Compound & Case & Functional & Remark & Result \\
\hline
amorphous SiO2 with 4.1 OH per nm² & reaction O-H* + Zr(NMe2)4 → O-Zr(NMe2)3* + HNMe2 (Zr(NMe2)4 = tetrakis(dimethylamido)zirconium) at a full inhibitor layer of (dimethylamino)trimethylsilane (bound by SiMe3(NMe2) + H* → SiC3H9* + C2H7N; 2.8 per nm²), 1.45 nm² cell, gas at 10 Pa & transition-state theory on ωB97M-V//r2SCAN+rVV10 & not checked against measurements; one patch of a glass that a learned potential made; the slab has a lower form; with estimated vibrations & Arrhenius activation energy of the reaction from the adsorbed state (250 °C) 1.47 eV; log10 of the rate constant of the reaction from the adsorbed state in s⁻¹ (250 °C) -5.5; log10 of the reverse rate constant in s⁻¹ (250 °C) 2.5; log10 of the reaction probability per collision (250 °C) -17.0 \\
clean (111) surface of copper & reaction Ru(EtCp)2 → C14H17Ru* + H* (by C-H scission; Ru(EtCp)2 = bis(ethylcyclopentadienyl)ruthenium) at a full inhibitor layer of CF3COOH (bound by CF3COOH → C2O2F3* + ½ H2; 6.1 per nm²), less one molecule per cell,, 1.48 nm² cell, gas at 10 Pa & transition-state theory on r2SCAN+rVV10 & not checked against measurements; the adsorbed precursor is ionized, so this holds only at about one per cell; with estimated vibrations & Arrhenius activation energy of the reaction from the adsorbed state (250 °C) 1.36 eV; log10 of the prefactor of the reaction from the adsorbed state in s⁻¹ (250 °C) 13.9; log10 of the rate constant of the reaction from the adsorbed state in s⁻¹ (250 °C) 0.8 \\
β-phase Si$_{3}$N$_{4}$(0001) covered by 6.0 OH and 6.0 NH per nm² & reaction O-H* + MoOF4 → O-MoOF3* + HF, 1.50 nm² cell, gas at 10 Pa & transition-state theory on rev-vdW-DF2//r2SCAN+rVV10 & this method missed its lab check on sticking probabilities; from a constrained structure, not a true saddle; includes a surface proton's move; the slab has a lower form; with estimated vibrations & Arrhenius activation energy of the reaction from the adsorbed state (250 °C) 1.10 eV; log10 of the rate constant of the reaction from the adsorbed state in s⁻¹ (250 °C) 2.6 \\
amorphous Al2O3 with 7.2 OH per nm² & reaction [C2H3O2]* + MoCl5 → Cl* + [C2H3O2]MoCl4* at a full inhibitor layer of acetic acid (bound by AcOH + OH* → C2H3O2* + H2O; 5.4 per nm²), 1.11 nm² cell, gas at 10 Pa & transition-state theory on optB88-vdW//r2SCAN+rVV10 & not checked against measurements; an unconfirmed saddle; one patch of a glass that a learned potential made; other bonds change too; the reference layer relaxed to a lower form; the slab has a lower form; with estimated vibrations & Arrhenius activation energy of the reaction from the adsorbed state (400 °C) 2.12 eV; log10 of the rate constant of the reaction from the adsorbed state in s⁻¹ (400 °C) -2.7; log10 of the reverse rate constant in s⁻¹ (400 °C) 4.7; log10 of the forward rate per site in s⁻¹, ignoring the reverse reaction (400 °C) -9.5 \\
pristine TiN(100) & reaction MoO2Cl2 → MoO2Cl* + Cl* at a full inhibitor layer of 1,2,4-triazole (bound by triazole → C2H2N3* + ½ H2; 5.6 per nm²), 1.78 nm² cell, gas at 10 Pa & transition-state theory on r2SCAN+rVV10 & not checked against measurements; with estimated vibrations & Arrhenius activation energy of the reaction from the adsorbed state (400 °C) 1.94 eV; log10 of the prefactor of the reaction from the adsorbed state in s⁻¹ (400 °C) 13.2; log10 of the rate constant of the reaction from the adsorbed state in s⁻¹ (400 °C) -1.3; log10 of the reverse rate constant in s⁻¹ (400 °C) 2.2; log10 of the forward rate per site in s⁻¹, ignoring the reverse reaction (400 °C) -9.4 \\
NiSi(010) (bare, space group Pnma, shortest axis b) & reaction HfCl4 → HfCl3* + Cl* at a full inhibitor layer of aniline (bound by aniline → C6H6N* + H*; 2.7 per nm²), less one molecule per cell,, 1.13 nm² cell, gas at 10 Pa & transition-state theory on r2SCAN+rVV10 & not checked against measurements; other bonds change too; the slab has a lower form; with estimated vibrations & Arrhenius activation energy of the reaction from the adsorbed state (250 °C) 0.23 eV; log10 of the prefactor of the reaction from the adsorbed state in s⁻¹ (250 °C) 13.1; log10 of the rate constant of the reaction from the adsorbed state in s⁻¹ (250 °C) 10.9; log10 of the reverse rate constant in s⁻¹ (250 °C) 12.1; log10 of the forward rate per site in s⁻¹, ignoring the reverse reaction (250 °C) 4.1 \\
OH-terminated 4H-SiC(0001) (one OH per surface Si atom) & reaction Mo(CO)6 → Mo(CO)5* + CO, 0.98 nm² cell, gas at 10 Pa & transition-state theory on HSE06-D3(BJ)//r2SCAN+rVV10 & r2SCAN+rVV10 missed its lab check on sticking probabilities; on the hexagonally stacked one of this polytype's two terraces & Arrhenius activation energy of the reaction from the adsorbed state (250 °C) 1.43 eV; log10 of the rate constant of the reaction from the adsorbed state in s⁻¹ (250 °C) -0.5; log10 of the reverse rate constant in s⁻¹ (250 °C) 6.7; log10 of the reaction probability per collision (250 °C) -13.9 \\
aminated monoclinic HfO2(001), with 3.8 bridging NH2 and 3.8 bridging OH per nm² & reaction N-H* + SiMe3(NMe2) → N-SiMe3* + HNMe2 (SiMe3(NMe2) = (dimethylamino)trimethylsilane), 1.06 nm² cell, gas at 10 Pa & transition-state theory on rev-vdW-DF2//r2SCAN+rVV10 & this method missed its lab check on sticking probabilities; a lower path may exist; the slab has a lower form & Arrhenius activation energy of the reaction from the adsorbed state (250 °C) 1.50 eV; log10 of the rate constant of the reaction from the adsorbed state in s⁻¹ (250 °C) -3.6; log10 of the reverse rate constant in s⁻¹ (250 °C) -3.5; log10 of the reaction probability per collision (250 °C) -16.3 \\
a-WO$_{3}$ with 4.1 OH/nm² (W native oxide model) & reaction O-H* + MoO2Br2 → O-MoO2Br* + HBr, 1.46 nm² cell, gas at 10 Pa & transition-state theory on HSE06-D3(BJ)//r2SCAN+rVV10 & r2SCAN+rVV10 missed its lab check on sticking probabilities; one patch of a glass that a learned potential made & Arrhenius activation energy of the reaction from the adsorbed state (250 °C) 0.43 eV; log10 of the rate constant of the reaction from the adsorbed state in s⁻¹ (250 °C) 8.0; log10 of the reverse rate constant in s⁻¹ (250 °C) 9.6; log10 of the reaction probability per collision (250 °C) -3.3 \\
wurtzite-type CoO(0001) surface with a bridging OH coverage of 5.7 nm⁻² (model of the native oxide of Co) & reaction MoCl5 → MoCl4* + Cl* at a full inhibitor layer of acetylacetone (enol) (bound by Hacac + OH* → C5H7O2* + H2O; 2.8 per nm²), 1.40 nm² cell, gas at 10 Pa & transition-state theory on rev-vdW-DF2//r2SCAN+rVV10 & not checked against measurements; a higher saddle may lie on the way; from a constrained structure, not a true saddle; its electronic state is in doubt; this method nearly closes the oxide's gap; with estimated vibrations & Arrhenius activation energy of the reaction from the adsorbed state (400 °C) 1.08 eV; log10 of the rate constant of the reaction from the adsorbed state in s⁻¹ (400 °C) 5.1; log10 of the forward rate per site in s⁻¹, ignoring the reverse reaction (400 °C) 4.1 \\
clean (110) surface of molybdenum & reaction toluidine → C7H8N* + H* (by C-H scission; toluidine = p-toluidine), 1.12 nm² cell, gas at 10 Pa & transition-state theory on optB88-vdW//r2SCAN+rVV10 & r2SCAN+rVV10 missed its lab check on sticking probabilities & Arrhenius activation energy of the reaction from the adsorbed state (250 °C) 0.47 eV; log10 of the rate constant of the reaction from the adsorbed state in s⁻¹ (250 °C) 8.1; log10 of the reverse rate constant in s⁻¹ (250 °C) 1.6; log10 of the reaction probability per collision (250 °C) 0.0 \\
hydroxylated monoclinic ZrO2(-111), with 4.5 bridging OH per nm² & reaction O-H* + hexyne → O-(hexyne·H)* (hexyne = 3-hexyne), 1.33 nm² cell, gas at 10 Pa & transition-state theory on ωB97M-V//r2SCAN+rVV10 & r2SCAN+rVV10 missed its lab check on sticking probabilities; a lower path may exist & Arrhenius activation energy of the reaction from the adsorbed state (250 °C) 1.26 eV; log10 of the rate constant of the reaction from the adsorbed state in s⁻¹ (250 °C) -0.2; log10 of the reverse rate constant in s⁻¹ (250 °C) 0.0; log10 of the forward rate per site in s⁻¹, ignoring the reverse reaction (250 °C) -5.5 \\
Cl-terminated Si(100)-(2×1), one Cl per surface dimer atom & reaction Cl* + Ge2H6 → H* + GeH2(GeH3)Cl, 1.18 nm² cell, gas at 10 Pa & transition-state theory on optB88-vdW//r2SCAN+rVV10 & r2SCAN+rVV10 missed its lab check on sticking probabilities & Arrhenius activation energy of the reaction from the adsorbed state (250 °C) 1.39 eV; log10 of the rate constant of the reaction from the adsorbed state in s⁻¹ (250 °C) -2.0; log10 of the reverse rate constant in s⁻¹ (250 °C) 2.7; log10 of the reaction probability per collision (250 °C) -15.2 \\
bare W(110) & reaction [C2H5O]* + HfI4 → I* + [C2H5O]HfI3 at a full inhibitor layer of ethanol (bound by EtOH → C2H5O* + ½ H2; 6.7 per nm²), 1.48 nm² cell, gas at 10 Pa & transition-state theory on rev-vdW-DF2//r2SCAN+rVV10 & not checked against measurements; a lower path may exist; from a constrained structure, not a true saddle; with estimated vibrations & Arrhenius activation energy of the reaction from the adsorbed state (250 °C) 0.82 eV; log10 of the rate constant of the reaction from the adsorbed state in s⁻¹ (250 °C) 4.2; log10 of the reverse rate constant in s⁻¹ (250 °C) 3.9; log10 of the reaction probability per collision (250 °C) -9.5 \\
clean (0001) surface of ruthenium & reaction Ru(cymene)(chd) → Ru(cymene)* + chd* (Ru(cymene)(chd) = (1,3-cyclohexadiene)(p-cymene)ruthenium), 1.01 nm² cell, gas at 10 Pa & transition-state theory on r2SCAN+rVV10 & this method missed its lab check on sticking probabilities; a higher saddle may lie on the way; crowded by its periodic images; the adsorbed molecule has a nearly broken bond & Arrhenius activation energy of the reaction from the adsorbed state (250 °C) 0.47 eV; log10 of the prefactor of the reaction from the adsorbed state in s⁻¹ (250 °C) 12.7; log10 of the rate constant of the reaction from the adsorbed state in s⁻¹ (250 °C) 8.1 \\
amorphous TiO2 with 4.1 OH per nm² & reaction [C2H5O]* + Ru(tmm)(CO)3 → [C2H5O]Ru(tmm)(CO)2* + CO (Ru(tmm)(CO)3 = tricarbonyl(trimethylenemethane)ruthenium) at a full inhibitor layer of ethanol (bound by EtOH + OH* → C2H5O* + H2O; 4.1 per nm²), less one molecule per cell,, 1.46 nm² cell, gas at 10 Pa & transition-state theory on ωB97M-V//r2SCAN+rVV10 & not checked against measurements; an unconfirmed saddle; one patch of a glass that a learned potential made; with estimated vibrations & Arrhenius activation energy of the reaction from the adsorbed state (250 °C) 1.51 eV; log10 of the rate constant of the reaction from the adsorbed state in s⁻¹ (250 °C) -2.0; log10 of the reverse rate constant in s⁻¹ (250 °C) 4.7; log10 of the reaction probability per collision (250 °C) -13.8 \\